{"compound": "BaSr2Zr3O9", "space_group": "P4/mmm", "method": "LDA", "remark": "doubtful: it includes the strain energy of another functional's geometry", "formation energy from the elements [eV per atom]": -3.64}
{"compound": "ZnCd5S3Se3", "space_group": "P3m1, trigonal", "method": "LDA", "formation energy from the elements [eV per atom]": -0.62}
{"compound": "Al3Nb2Hf3", "space_group": "P6_3/mcm, hexagonal", "method": "PBEsol", "formation energy from the elements [eV per atom]": -0.33}
{"compound": "NbTa5N6", "space_group": "Pmm2, orthorhombic", "method": "PET-OMAD-S (machine-learned potential)", "formation energy from the elements [eV per atom]": -1.36}
{"compound": "Al2NP", "space_group": "Pmn2_1, orthorhombic", "method": "PET-OMat-S (machine-learned potential)", "formation energy from the elements [eV per atom]": -0.78}
{"compound": "Mn6PtNiN2", "space_group": "P4/mmm", "method": "PET-OMat-S (machine-learned potential)", "formation energy from the elements [eV per atom]": -0.31}
{"compound": "ordered WS0.25Se1.75", "space_group": "Pm, monoclinic", "method": "r2SCAN+rVV10", "remark": "doubtful: it includes the strain energy of another functional's geometry", "formation energy from the elements [eV per atom]": -0.64}
{"compound": "Ni3Co3FeMn", "space_group": "R-3m, rhombohedral", "method": "PBE", "remark": "doubtful: it includes the strain energy of another functional's geometry", "formation energy from the elements [eV per atom]": -0.01}
{"compound": "GeTaCSn", "space_group": "P3m1, trigonal", "method": "r2SCAN", "remark": "doubtful: it includes the strain energy of another functional's geometry", "formation energy from the elements [eV per atom]": 0.57}
{"compound": "ordered Ta0.5Nb1.5SiC3", "space_group": "P3m1, trigonal", "method": "PET-OMAD-S (machine-learned potential)", "formation energy from the elements [eV per atom]": 0.04}
{"compound": "AlPtMo6", "space_group": "Pm-3, cubic", "method": "PBE", "formation energy from the elements [eV per atom]": -0.19}
{"compound": "TaMo2SnSe3S5", "space_group": "P3m1", "method": "r2SCAN", "remark": "doubtful: it includes the strain energy of another functional's geometry", "formation energy from the elements [eV per atom]": -0.66}
{"compound": "CdGeTe2", "space_group": "I4/mcm", "method": "LDA", "remark": "doubtful: it includes the strain energy of another functional's geometry", "formation energy from the elements [eV per atom]": 0.08}
{"compound": "PtSTe", "space_group": "P-6m2, hexagonal", "method": "PBE+D3(BJ)", "formation energy from the elements [eV per atom]": -0.01}
{"compound": "ZrVO4", "space_group": "Pnna", "method": "PBE+U", "formation energy from the elements [eV per atom]": -3.17}
{"compound": "VMoS2Se2", "space_group": "P3m1, trigonal", "method": "PBE", "remark": "doubtful: it includes the strain energy of another functional's geometry", "formation energy from the elements [eV per atom]": -0.81}
{"compound": "Zr2Fe3Mn3N2", "space_group": "P-4m2, tetragonal", "method": "PBE", "remark": "doubtful", "formation energy from the elements [eV per atom]": -0.29}
{"compound": "SnZrSr2O6", "space_group": "Fm-3m, cubic", "method": "r2SCAN", "formation energy from the elements [eV per atom]": -3.06}
{"compound": "Ni2ZrSb", "space_group": "P6_3/mmc, hexagonal", "method": "r2SCAN", "remark": "doubtful: it includes the strain energy of another functional's geometry", "formation energy from the elements [eV per atom]": -0.60}
{"compound": "MgSiN2 (magnesium silicon nitride)", "space_group": "P3m1, trigonal", "method": "revPBE", "formation energy from the elements [eV per atom]": -0.68}
{"compound": "VAlAs2Br2", "space_group": "I-4m2, tetragonal", "method": "PBEsol", "remark": "doubtful", "formation energy from the elements [eV per atom]": -0.30}
{"compound": "B4N3Sb", "space_group": "Imm2, orthorhombic", "method": "PBE+D3(BJ)", "formation energy from the elements [eV per atom]": 0.12}
{"compound": "InGaAlP3", "space_group": "P3m1", "method": "PBEsol", "formation energy from the elements [eV per atom]": -0.37}
{"compound": "NiPtRu2", "space_group": "P4/mmm, tetragonal", "method": "PBEsol", "formation energy from the elements [eV per atom]": 0.13}
{"compound": "VLi3Te3S", "space_group": "R3m, rhombohedral", "method": "PBEsol", "formation energy from the elements [eV per atom]": -0.69}
{"compound": "TiSnSr2O6", "space_group": "P4/mmm, tetragonal", "method": "PBEsol", "formation energy from the elements [eV per atom]": -2.79}
{"compound": "Al3NPAs", "space_group": "P3m1, trigonal", "method": "PET-OMat-S (machine-learned potential)", "formation energy from the elements [eV per atom]": -0.51}
{"compound": "Al2InScO6", "space_group": "P-3m1, trigonal", "method": "SevenNet-0 (machine-learned potential)", "formation energy from the elements [eV per atom]": -2.81}
{"compound": "Zn3SeTe2", "space_group": "Imm2, orthorhombic", "method": "r2SCAN", "formation energy from the elements [eV per atom]": -0.65}
{"compound": "Ti3CaBa2O9", "space_group": "P4/mmm, tetragonal", "method": "LDA", "remark": "doubtful: it includes the strain energy of another functional's geometry", "formation energy from the elements [eV per atom]": -3.61}
{"compound": "PbSiSb2", "space_group": "P3m1, trigonal", "method": "r2SCAN", "remark": "doubtful: it includes the strain energy of another functional's geometry", "formation energy from the elements [eV per atom]": 0.33}
{"compound": "W3HfC2", "space_group": "P6_3/mmc, hexagonal", "method": "BLYP", "remark": "doubtful: it includes the strain energy of another functional's geometry", "formation energy from the elements [eV per atom]": 0.14}